First-principles data

4H-SiC, silicon-on-carbon antisite next to a gallium-on-silicon substitution, 4H polytype, charge 0, Cs symmetry, atom: the defect's Si, with 3 Si and 1 Ga as neighbours
functional: r2SCAN
on-site IFC along the stiffest principal axis (rest of the lattice fixed): 27.5 eV/Å²
middle eigenvalue of the on-site force-constant matrix with all other atoms held fixed: 25.6 eV/Å²
lowest eigenvalue of the single-atom Hessian (all other atoms frozen): 17.8 eV/Å²

bare TiN (100) substrate, C atom (in CH3; bonded to 3 H, and to Ti of the surface) of the adsorbed product of the step AlMe2(OiPr) → AlMe(OiPr)* + Me*, surface coverage 0.86 nm⁻²
functional: r2SCAN+rVV10
remark: the program warned about the relaxation's electronic state; the product may have lower forms
internuclear distance of the carbon-hydrogen bond: 1.10 Å
C(adsorbate)-Ti(surface) bond distance: 2.17 Å
height h above the top non-H atom of the adsorbate-free slab: 2.3 Å

polar o-phase (Pca21) HfO2 (111) film with 4 layers of metal ions and vacuum on both sides, polar along c, each face carrying 4 H2O per 45 Å² cell, with 1 H⁺ fewer on the positive face and 1 more on the negative face
functional: one-shot HSE06 on r2SCAN+rVV10 orbitals and geometries
remark: not checked against measurements
relative energy (references: bulk monoclinic P21/c and free H2O, 0 K): 6.9 meV per cation

a-InGaZnO (In:Ga:Zn = 3:2:1), Zn atom (bonded to 4 O; to 5 O without the defect; 2.24 Å from the defect) at an O vacancy (charge 0; the missing O was bonded to 2 In, 1 Ga and 1 Zn; nearest metals In at 1.7 Å, Ga at 1.8 Å, Zn at 2.2 Å, In at 2.4 Å and In at 3.4 Å)
functional: r2SCAN
remark: such values missed their lab check; a learned potential made the glass
⁶⁷Zn quadrupole coupling C_Q (eQV_zz/h): 21.1 MHz
electric-field-gradient (EFG) asymmetry η: 0.24

interstitial H near the Al2O3/InAs(001) interface, the InAs being In-terminated, 7.1 Å into the InAs from interface 1, the upper cation-terminated (001) face of InAs against Al2O3, bonded to 1 As at charge +1, bonded to 1 In at charge -1
functional: r2SCAN
remark: one site in one model; one charge is only metastable; the same calculation in HSE06 missed its lab check
(+1/0) charge transition level above the VBM of InAs: 1.09 eV

amorphous-phase GeSe, one N2 molecule, at one cell's bottleneck, in a ring of 8 Ge and 5 Se atoms, centred 2.01 Å from the nearest atom of the undisturbed glass, closest contact N to Se 2.78 Å
functional: PBE0-D3(BJ) on r2SCAN+rVV10 geometries
remark: not checked against measurements; a learned potential made the glass; the barrier is only a lower bound for its path; a lower path may be missing; the top is approximate, as no saddle converged
energy barrier for permeation from the gas phase to the highest saddle point on the most favourable path through the glass: 1.42 eV
diffusion energy barrier ΔE_diff (top of the easiest pathway through the glass, with the lowest-energy site as zero): 1.65 eV

Mg diffusion along the coincidence interface of Ir(111) with O-terminated α-quartz SiO2(0001), matched at 13:4 surface cells, rotated by 13.9°, SiO2 strained by -0.4% and -0.4%
functional: PBEsol
remark: the same calculation in r2SCAN missed its lab check; an idealized interface; may depend on the cell's width; metastable, as the host can rebuild around the defect; the defect probably lies lower away from the interface
segregation energy from the energetically most favorable site in bulk iridium (negative if exothermic): -2.93 eV

amorphous InGaZnO4 with 6.9 OH per nm², O atom (in C2H6GaO; bonded to H and Ga, and to Ga of the surface; donating an H bond to O) of the adsorbed product of the step O-GaEt2* + H2O → O-GaEt(OH)* + C2H6 (earlier: GaEt3 binds at O-H and loses Et as C2H6), coverage 0.86 per nm²
functional: r2SCAN+rVV10
remark: one small patch, and a learned potential made the glass; the surface is metastable, as it has a lower form; the product may have lower forms
internuclear distance of the oxygen-hydrogen bond: 0.98 Å
internuclear distance of the oxygen-gallium bond: 1.93 Å
O(adsorbate)-Ga(surface) bond distance: 2.02 Å
H···O distance of the donated hydrogen bond: 1.87 Å
height h above the top non-H atom of the adsorbate-free slab: -0.3 Å

(0001)-oriented wurtzite-phase ZnO, surface-hydroxylated to 5.6 bridging OH groups/nm², F atom (bonded to Si; one of 4 alike) of intact adsorbed SiF4, surface coverage 0.92 nm⁻²
functional: r2SCAN ΔSCF on r2SCAN+rVV10 geometries
remark: not checked against measurements; the slab has an unscreened polarization field; a bond of the surface opens
F 1s binding energy shift relative to F bonded to Si in gas-phase SiF4: -4.56 eV
initial-state component of the F 1s binding energy shift with respect to F bound to Si in gaseous SiF4: -3.19 eV
final-state component ΔE_final of the F 1s shift from F bonded to Si in SiF4 gas: -1.37 eV

the reaction AlH(CH3)F* → AlHF* + CH3* on Al/Ru-terminated RuAl(110)
functional: harmonic transition-state theory on r2SCAN+rVV10//rev-vdW-DF2
remark: the same calculation in rev-vdW-DF2 missed its lab check on barriers; only an estimate, as no saddle converged; the slab's lower magnetic state isn't used
log10 of the rate constant of the forward reaction in s⁻¹ at 200 °C: 11.8
log10 of the rate constant of the forward reaction in s⁻¹ at 300 °C: 11.9
log10 of the rate constant of the forward reaction in s⁻¹ at 400 °C: 12.0
log10(k_rev/s⁻¹) at 300 °C, per site at unit coverages: 9.1
log10 of the reactive uptake coefficient per gas-surface collision at T = 300 °C: 0.0

Mo in Im-3m, cubic, ordered alloy with Ta on 1 of 16 Mo sites, charge-neutral Mo15Ta cell with Pm-3m symmetry, uniaxial tensile loading along [100], all other stress components relaxed to zero
functional: r2SCAN
d(Mo–Mo) (most elongated Mo–Mo bond, tensile strain ε = 12.5%): 3.603 Å
d(Mo–Mo) (most elongated Mo–Mo bond, tensile strain ε = 13.4%): 3.650 Å
d(Mo–Mo) (most elongated Mo–Mo bond, tensile strain ε = 15%): 3.726 Å
d(Mo–Mo) (most elongated Mo–Mo bond, tensile strain ε = 17.5%): 3.856 Å

aqueous Si–N bond breaking in Si(NHSiH3)2(OH)–NHSiH3 (model cluster for silicon nitride) by H2O2 without breaking H2O2's O–O bond, 1 M etchant, 3 more waters treated explicitly, associative channel, distinct from the lowest-lying path found
functional: ωB97M-V/C-PCM//B3LYP-D4
remark: this method missed its lab check; ωB97M-V's Si-N barriers are far below those from measured etch rates
maximum Gibbs energy rise from the reactants or any minimum to a later transition state at 25 °C: 98.4 kJ mol⁻¹

BPSG with an atomic ratio B:P:Si = 3:2:14 (modeled as Si28B6P4O75), one NH3 molecule, at one cell's bottleneck, in a ring of 9 Si, 1 B, 2 P and 12 O atoms, centred 2.25 Å from the nearest atom of the undisturbed glass, closest contact H to O 2.10 Å
functional: transition-state theory on r2SCAN+rVV10
remark: not checked against measurements; the glass is a bond-switching model; may hold only below about 10^-1 Pa; the barrier is only a lower bound for its path; a lower path may be missing; uncertain by an order of magnitude or more; a real film may be far more permeable
log10 of that cell's dilute-gas permeability in mol/(m s Pa) at 25 °C: -17.3

gaseous IrBr2, name: iridium dibromide
functional: binary-encounter-Bethe (BEB) theory on G0W0 levels//ωB97X-D3(BJ)
remark: not checked against measurements
Maxwell-averaged electron ionisation rate coefficient ⟨σv⟩ at T_e = 2 eV: 4.8e-16 m³/s
Maxwell-averaged electron ionisation rate coefficient ⟨σv⟩ at T_e = 3 eV: 4e-15 m³/s
Maxwell-averaged electron ionisation rate coefficient ⟨σv⟩ at T_e = 5 eV: 2.5e-14 m³/s
Maxwell-averaged electron ionisation rate coefficient ⟨σv⟩ at T_e = 10 eV: 1.2e-13 m³/s

zinc-blende GaAs in F-43m, Os on Ga's site, in its lowest form at each charge
functional: HSE06
Fermi level above E_V at which the stable charge state changes between +1 and 0, for a hydrostatic volume change of -1.5%: 0.812 eV
Fermi level above E_V at which the stable charge state changes between +1 and 0, for a hydrostatic volume change of +1.5%: 0.824 eV
ε(+1/0) − E_VBM at -2% (001) biaxial strain, lowest-energy orientation: 0.648 eV
ε(+1/0) − E_VBM at +2% (001) biaxial strain, lowest-energy orientation: 0.625 eV
Fermi level above E_V at which the stable charge state changes between +1 and 0, for the lowest-energy defect orientation at -1% strain under uniaxial stress along [110]: 0.743 eV
Fermi level above E_V at which the stable charge state changes between +1 and 0, for the lowest-energy defect orientation at +1% strain under uniaxial stress along [110]: 0.741 eV

orthorhombic Si2CN4 in Aea2, orthorhombic, vanadium-on-silicon substitution, growth conditions Δμ_V = -2.71 eV and Δμ_Si = -2.98 eV, measured from the elemental solids or gases
functional: r2SCAN with HSE06 band edges
remark: the host itself is unstable; the chemical potentials are unsure; not checked against measurements
formation energy E_f of the defect with charge +1 for a Fermi level at the top of the valence band: -0.51 eV
formation energy E_f of the defect with charge 0 for a Fermi level at the top of the valence band: 1.29 eV
formation energy E_f of the defect with charge -1 for a Fermi level at the top of the valence band: 4.38 eV
formation energy E_f of the defect with charge -2 for a Fermi level at the top of the valence band: 9.61 eV
defect formation energy with E_F halfway between the VBM and CBM: 1.29 eV

silylation reaction SiH2Cl2 + Ir(acac)(cod) → Hacac + Ir(SiHCl2)(cod) in the gas phase, Hacac: acetylacetone (enol), acac: acetylacetonate, cod: 1,5-cyclooctadiene
functional: transition-state theory with Eckart tunneling on PW6B95-D3(BJ)//ωB97X-D3(BJ)
remark: not checked against measurements
log10 rate constant (cm3 molecule-1 s-1, 100 °C, high-P limit): -21.1
log10 rate constant (cm3 molecule-1 s-1, 200 °C, high-P limit): -19.6
log10 rate constant (cm3 molecule-1 s-1, 300 °C, high-P limit): -18.8
log10 rate constant (cm3 molecule-1 s-1, 400 °C, high-P limit): -18.2

initially bare NbN(100), after replacing 1.3 N per nm² by 3 Cl each, lateral cell area of 0.78 nm²
functional: r2SCAN+rVV10
back-bond scission count per cell: 0

vapor-phase ligand metathesis of InH2(CH3) with BH3 giving InH3 and BH2CH3
functional: r2SCAN-D4//ωB97X-D3(BJ)
remark: not checked against measurements
reaction enthalpy ΔH_r (298 K): -39.8 kJ mol⁻¹

a-InGaZnO (In:Ga:Zn = 1:2:1), O atom (bonded to 1 In, 2 Ga and 1 Zn; 3.37 Å from the defect) at an O vacancy holding one H (charge -1; as H on metal; the missing O was bonded to 2 In, 1 Ga and 1 Zn; nearest metals Zn at 1.9 Å, In at 2.3 Å, In at 2.3 Å, Ga at 2.5 Å and In at 3.4 Å)
functional: r2SCAN
remark: such values missed their lab check; a learned potential made the glass; it may ionize in a larger cell; metals trap two of the electrons, and in HSE06 such forms are almost never as stable as charge +1; the sign means little, as η is near 1
electric quadrupole coupling constant C_Q of the O-17 nucleus: -2.64 MHz
electric-field-gradient (EFG) asymmetry η: 0.94

Si at the (21-31) twin boundary in hcp Ru, substituting for Ru, 3.21 solute atoms per nm²
functional: r2SCAN
remark: the solute changed the boundary's structure
minimum Si-Ru internuclear distance: 2.30 Å
silicon solute charge by Bader partitioning: 0.68 e
expansion normal to the boundary relative to the clean boundary: -0.08 Å

bare θ-TaN(0001), ending in Ta, surface Ta atom (bonded to 3 N, and to 2 C and O of the adsorbate; level with the adsorbate-free surface's top heavy atom; one of 2 alike) beside reacted hexafluoroacetylacetone (enol) (split into C5HF6O2 (on Ta) and H (on Ta)), surface coverage 1.12 nm⁻²
functional: PBEsol ΔSCF on r2SCAN+rVV10 geometries
remark: its lab check passed, but had no case like this; the surface is metastable, as it has a lower form; other products may be lower
Ta 4f7/2 chemical shift referenced to the substrate's own Ta 4f7/2 line: -0.46 eV

the reactant complex of the gas-phase ligand exchange Si(OCH3)4 + AlCl3 → SiCl(OCH3)3 + Al(CH3O)Cl2, singlet
functional: ωB97X-D3(BJ)
Si–O distance (bond broken in the reaction): 1.71 Å
silicon-oxygen bond order from Mayer analysis for the bond that the reaction breaks: 0.89
Al–Cl distance (bond broken in the reaction): 2.11 Å
aluminum-chlorine bond order from Mayer analysis for the bond that the reaction breaks: 1.12
silicon–chlorine distance for the bond that the reaction forms: 3.49 Å
Mayer bond order of the Si–Cl bond formed in the reaction: 0.04

gaseous GeCl3(StBu), name: (tert-butanethiolato)trichlorogermane
functional: binary-encounter-Bethe (BEB) theory on G0W0 levels//ωB97X-D3(BJ)
remark: not checked against measurements
total electron-impact ionization cross section at 70 eV: 28.3 Å²
total electron-impact ionization cross section at 100 eV: 27.0 Å²
total electron-impact ionization cross section at 200 eV: 20.8 Å²
total electron-impact ionization cross section at 500 eV: 11.9 Å²
total electron-impact ionization cross section at 1000 eV: 7.11 Å²

interstitial O near SiO2 on polar GaN faces, 5.1 Å into the GaN from interface 2, the N face, (000-1), of GaN against SiO2, bonded to 4 Ga at charge +2, bonded to 3 Ga at charge -2, Fermi level at the VBM of GaN, against O2 molecules
functional: HISS
remark: one site in one model; includes a wider rearrangement of the stack; the defect moves or rebonds away from this site; not checked against measurements
defect formation energy in charge state +2: -2.31 eV
defect formation energy in charge state +1: -0.38 eV

MoSi2 in I4/mmm, cleavage through a sheet of interstitial H in the (001) plane, C11b structure, 2.44 H per nm² or 1 per 4 primitive cells of the plane, neutral cell, cut between atomic planes 1.33 Å apart, with Si outermost on both sides
functional: PBEsol on rescaled r2SCAN geometries
remark: not checked against measurements
change in relaxed ideal work of fracture per H atom (energy at the new surface minus that in the bulk, negative if embrittling): -1.65 eV
relative change in relaxed work of separation with respect to the pure crystal: -12.3 %
relaxed work of separation W_sep (both surfaces combined): 4.63 J m⁻²

CH3C(CH2)CH3 adsorbate on Ni2Al3(10-11), Al-terminated
functional: optB88-vdW//rev-vdW-DF2
remark: the same calculation in rev-vdW-DF2 missed its lab check
adsorption energy E_ads (negative = bound): -1.56 eV
formation energy referenced to gas-phase CH4 and H2: 1.71 eV

nitrogen interstitial close to the amorphous HfO2/amorphous InGaZn4O7 interface, 0.6 Å into the amorphous HfO2 from interface 2, bonded to 3 O at charge +5, bonded to 1 Hf + 1 In + 1 O + 1 Zn at charge -1
functional: HISS
remark: one site in one model; includes a wider rearrangement of the stack; the defect moves or rebonds away from this site; not converged with the cell's size; its depth differs with its charge; the same calculation in HSE06 missed its lab check
thermodynamic transition level ε(+2/-1) relative to the valence band maximum of amorphous InGaZn4O7: 3.00 eV

amorphous oxide of In and Ga in the atomic ratio 1:5, Ga atom (bonded to 4 O; 3.48 Å from the defect) at an O vacancy (charge +2; the missing O was bonded to 3 Ga; nearest metals Ga at 1.8 Å, Ga at 2.0 Å, Ga at 2.3 Å, Ga at 2.5 Å and Ga at 3.2 Å)
functional: LAK on r2SCAN geometries
remark: such values missed their lab check; a learned potential made the glass; includes a lasting rearrangement of the glass
⁷¹Ga NMR quadrupolar coupling parameter C_Q: 21.6 MHz

pristine (110) facet of Cu, ordered monolayer of the amine C18H39N (R-NH2 → RNH2*, R = octadecyl), grafting density 5.58 molecules/nm², 1 per simulation cell
functional: optB88-vdW on rev-vdW-DF2 geometries
remark: not checked against measurements; noisy by about 0.05 eV
Φ_bare: 4.77 eV

HI* → H* + I* on Si-terminated tetragonal WSi2(112) with 4.8 preadsorbed Cl atoms per nm², simulation cell of 1.24 nm² in the surface plane
functional: rev-vdW-DF2
remark: this method missed its lab check on clean surfaces' barriers; the surface itself rearranges; the layer rearranges into a higher form than its reference, and a lower one may exist
transition-state energy relative to the separately adsorbed products: 1.27 eV

wurtzite GaN in P6_3mc, hexagonal, gallium vacancy defect next to a zinc-on-gallium substitution, total magnetization (μB): 2 for q = -2, 1 for q = -3, metastable minimum for q = -3
functional: r2SCAN + one-dimensional multiphonon theory with HSE06 coupling
remark: the pair isn't bound at some charges; from an extrapolated curve; such values missed their lab check badly, and real capture can be far faster
direct multiphonon electron capture cross-section at 300 K, charge state -2: 1.8e-20 cm²